Pb2MnI6 (space group R-3m, rhombohedral); r2SCAN with spin-orbit coupling, self-consistent; MCA constant K from self-consistent r2SCAN calculations 0.03 MJ/m³; self-consistent r2SCAN magnetic anisotropy energy per magnetic atom 0.063 meV
C15 TaCo2; the calculation of magnetocrystalline anisotropy (cubic symmetry alone, to second order); MCA constant K from self-consistent r2SCAN calculations 0.00 MJ/m³; self-consistent r2SCAN magnetic anisotropy energy per magnetic atom 0.000 meV; self-consistent anisotropy field Ba at the r2SCAN level 0.0 T; self-consistent r2SCAN energy-product limit 0 kJ/m³; magnetic hardness parameter κ (self-consistent r2SCAN) 0.00